DFT results

Formula; Case; Functional; Remark; Result
free pair of neutral boron and lanthanum atoms; lowest state identified, negative values mean the lanthanum end is negative; scalar-relativistic r2SCAN; -; "electric dipole moment at an internuclear distance of 1.6 Å 6.46 D; electric dipole moment at an internuclear distance of 1.8 Å 6.65 D; electric dipole moment at an internuclear distance of 2 Å 6.17 D"
a single Ir adatom on W(110), with half a layer of O in threefold hollows (2×1); -; transition-state theory on RPBE with r2SCAN+rVV10's prefactor; the same calculation in r2SCAN+rVV10 missed its lab check on barriers; "adatom hop rate per path along the easy diffusion direction at 25 °C 9.1e-08 s⁻¹; adatom hop rate per path along the easy diffusion direction at 100 °C 0.00069 s⁻¹; adatom hop rate per path along the easy diffusion direction at 250 °C 18 s⁻¹; adatom hop rate per path along the easy diffusion direction at 400 °C 5200 s⁻¹"